Simulation summary

Task: estimate the DD-RSH-CAM result for interstitial As in h-BN (space group P63/mmc).
Answer: shortest As–B bond length, q = -3 2.05 Å